Calculated properties

Ca3Al (Fm-3m); PET-MAD-S 1.6 (machine-learned potential); lowest optical-branch frequency at the BZ center (negative for an imaginary mode) 122.5 cm-1
GeSiAs2O (Cc); SevenNet-l3i5 (machine-learned potential); lowest optical-branch frequency at the BZ center (negative for an imaginary mode) 52.83 cm-1
Al4PAs2Sb (P3m1), in the Ga4PAs2Sb lattice; PET-MAD-S 1.6 (machine-learned potential); lowest optical-branch frequency at the BZ center (negative for an imaginary mode) 52.86 cm-1
GaBNP (P-6m2); PET-OMat-S+D3(BJ) (machine-learned potential); lowest optical-branch frequency at the BZ center (negative for an imaginary mode) -57.22 cm-1
TaTiN (P31m); PET-OMAD-S (machine-learned potential); lowest optical-branch frequency at the BZ center (negative for an imaginary mode) 129.8 cm-1
NiAl2 (Fm-3m); GGA-PBEsol; lowest optical-branch frequency at the BZ center (negative for an imaginary mode) 277.7 cm-1
Mg2Cd2CaZnO6 (Cm); r²SCAN; lowest optical-branch frequency at the BZ center (negative for an imaginary mode) 64.92 cm-1; orientationally averaged electronic relative permittivity εr,∞ 3.771; mean long-wavelength refractive index 1.942
MgCdSTe (R3m), biaxially strained by +1% in the (11-20) plane; GGA-PBE; lowest optical-branch frequency at the BZ center (negative for an imaginary mode) 53.94 cm-1
SnBi2Te4, sheet; LDA; lowest optical-branch frequency at the BZ center (negative for an imaginary mode) 28.61 cm-1
AgNaBr2 (R-3m), in the AgNaCl2 lattice; GGA-PBEsol; lowest optical-branch frequency at the BZ center (negative for an imaginary mode) 97.20 cm-1; orientationally averaged electronic relative permittivity εr,∞ 4.458; mean long-wavelength refractive index 2.111; Δn (ne − no) -0.074
CdZnO2 (P3m1), +2.25% biaxial (0001) strain at constant perpendicular cell length; LDA; lowest optical-branch frequency at the BZ center (negative for an imaginary mode) 59.88 cm-1
CsCl-type AuMg, +3.6% axial strain in the [001] direction; revPBE; lowest optical-branch frequency at the BZ center (negative for an imaginary mode) 177.0 cm-1
AgCdInSb2 (Cmc21); PET-MAD-S 1.6 (machine-learned potential) (remark: doubtful: it relaxed to a cell whose proportions differ from the given one's by over 8%); lowest optical-branch frequency at the BZ center (negative for an imaginary mode) 20.70 cm-1
Mo2RuCo (P4/mmm); GGA-PBEsol; lowest optical-branch frequency at the BZ center (negative for an imaginary mode) 143.8 cm-1
InGaO3 (R32); SevenNet-l3i5 (machine-learned potential); lowest optical-branch frequency at the BZ center (negative for an imaginary mode) 124.3 cm-1
Sb2SeTe2, nanosheet, ε_biax = +3% in plane; PET-OMat-S (machine-learned potential); lowest optical-branch frequency at the BZ center (negative for an imaginary mode) 45.18 cm-1
Sc2GaN3 (I4/mmm), on the lattice of Sc2InN3; PET-OMat-S (machine-learned potential); lowest optical-branch frequency at the BZ center (negative for an imaginary mode) -124.9 cm-1
wurtzite mercury(II) telluride, biaxially strained by +0.75% in the (11-20) plane; GGA-PBEsol; lowest optical-branch frequency at the BZ center (negative for an imaginary mode) 18.16 cm-1
In5N2P2As (I-4m2); PET-OMAD-S (machine-learned potential); lowest optical-branch frequency at the BZ center (negative for an imaginary mode) 40.90 cm-1
Ni2AsSb (P-6m2); GGA-PBEsol; lowest optical-branch frequency at the BZ center (negative for an imaginary mode) 122.9 cm-1
antiferrodistortive strontium titanium trioxide, +1.5% biaxial (001) strain at constant perpendicular cell length; GGA-PBEsol; lowest optical-branch frequency at the BZ center (negative for an imaginary mode) -155.1 cm-1; orientationally averaged electronic relative permittivity εr,∞ 6.417; mean long-wavelength refractive index 2.533 [experiment: unstrained SrTiO3 (perovskite, Pm-3m): electronic permittivity = 5.2; unstrained SrTiO3 (phase not stated): refractive index = 2.38 (4.2 to 300 K)]
Ga6AlP4As3 (R3m); GFN1-xTB (tight binding); lowest optical-branch frequency at the BZ center (negative for an imaginary mode) 33.46 cm-1
Sc4Se3Te3 (P2/m); PET-OMAD-S+D3(BJ) (machine-learned potential); lowest optical-branch frequency at the BZ center (negative for an imaginary mode) 64.95 cm-1
NiAl3 (nickel trialuminide) (I4/mmm); EAM (force field); lowest optical-branch frequency at the BZ center (negative for an imaginary mode) 162.9 cm-1
SnGe (P63mc); GFN1-xTB (tight binding); lowest optical-branch frequency at the BZ center (negative for an imaginary mode) 27.63 cm-1
Sb2Te3 (diantimony tritelluride) (R-3m), biaxially strained by -2% in the (0001) plane; PBE+D3(BJ); lowest optical-branch frequency at the BZ center (negative for an imaginary mode) 51.70 cm-1
LiVTe2 (R-3m); PET-OMat-S (machine-learned potential); lowest optical-branch frequency at the BZ center (negative for an imaginary mode) 93.90 cm-1
AgLiO (P4/mmm), P = 2.5 GPa; revPBE+D3(BJ); lowest optical-branch frequency at the BZ center (negative for an imaginary mode) 89.89 cm-1
Al4P3As (Amm2), biaxially strained by +2% in the (001) plane; GGA-PBE; lowest optical-branch frequency at the BZ center (negative for an imaginary mode) 91.32 cm-1; orientationally averaged electronic relative permittivity εr,∞ 8.552; mean long-wavelength refractive index 2.925
HgZnTe2 (P-4m2); PET-MAD-S 1.6+D3(BJ) (machine-learned potential); lowest optical-branch frequency at the BZ center (negative for an imaginary mode) 35.11 cm-1
VCoSi (F-43m), +1% axial strain in the [001] direction; GGA-PBE; lowest optical-branch frequency at the BZ center (negative for an imaginary mode) 288.2 cm-1
Ba2ZnSeO6 (Fm-3m), in the Ba2ZnTeO6 lattice; GGA-PBE; lowest optical-branch frequency at the BZ center (negative for an imaginary mode) 24.23 cm-1